Computed values

Sc2PdAl6 in P-3m1; PET-MAD-S 1.6 (machine-learned potential); lowest optical phonon frequency at Γ (imaginary shown as negative): 103.2 cm-1
BaPt4O8 in R-3m; DFT (PBEsol); lowest optical phonon frequency at Γ (imaginary shown as negative): -103.8 cm-1
HfSnSi2O8 in I-4m2; PET-OMat-S (machine-learned potential); lowest optical phonon frequency at Γ (imaginary shown as negative): 143.1 cm-1; isotropic average of the lattice thermal conductivity tensor at room temperature: 9.999 W/(m K); in-plane (⊥ c) lattice thermal conductivity at room temperature: 9.624 W/(m K); phonon thermal conductivity along the c-axis at room temperature: 10.75 W/(m K); average lattice thermal conductivity of the isotopically pure crystal at room temperature: 10.07 W/(m K)
CaLa2O4 in Fd-3m; DFT (PBEsol); lowest optical phonon frequency at Γ (imaginary shown as negative): 47.90 cm-1; mean clamped-ion dielectric constant: 3.929; n_avg (long-wavelength limit, mean over directions): 1.982; optical anisotropy Δn (n_e − n_o): 0.000
HP1-SiS2, at 4 GPa; rVV10; lowest optical phonon frequency at Γ (imaginary shown as negative): 95.63 cm-1
Ca2CdZnO4 in I-42m; DFT (PBEsol); lowest optical phonon frequency at Γ (imaginary shown as negative): 105.8 cm-1
Fe3CoSn8 in P422; MACE-MPA-0 (machine-learned potential); lowest optical phonon frequency at Γ (imaginary shown as negative): 74.12 cm-1
Mg3BAsO3 in P6_3/mmc; DFT (PBEsol); lowest optical phonon frequency at Γ (imaginary shown as negative): -252.9 cm-1